Within DFT-PBEsol, CaPtPdGe2 in I-4m2 is found to have an elastic modulus C33 of 162.9 GPa, an elastic modulus C44 of 35.26 GPa, a Poisson's ratio (Voigt–Reuss–Hill average) of 0.395, a longitudinal wave velocity of the polycrystalline aggregate of 3.904 km/s, a polycrystalline shear wave velocity of 1.624 km/s and an elastic Debye temperature θ_D of 206.7 K.
Within DFT-PBEsol, KRuAlH6 in P312 is found to have an elastic modulus C33 of 61.57 GPa, an elastic modulus C44 of 9.36 GPa, a Poisson's ratio (Voigt–Reuss–Hill average) of 0.303, a longitudinal wave velocity of the polycrystalline aggregate of 5.162 km/s, a polycrystalline shear wave velocity of 2.742 km/s and an elastic Debye temperature θ_D of 407.4 K.